orthorhombic ordered WIn0.5Ga0.5O4 in Imm2, orthorhombic, at p = 4.5 GPa by LAK => DOS near E_F (about ±0.4 eV) 0.437 states/eV per atom
Mg3TaNb2N6 in C2/m by HSE06 => DOS near E_F (about ±0.4 eV) 0.260 states/eV per atom
tetragonal Sc2RuIr in P4/mmm, tetragonal by LDA (VWN) => DOS near E_F (about ±0.4 eV) 0.549 states/eV per atom
ZrAlB4 in Pmmm, 1 + 1 superlattice by r2SCAN => DOS near E_F (about ±0.4 eV) 0.149 states/eV per atom, ħω_p (directional average) 5.472 eV, orientationally averaged ρλ figure of merit 14.79 10⁻¹⁶ Ω m²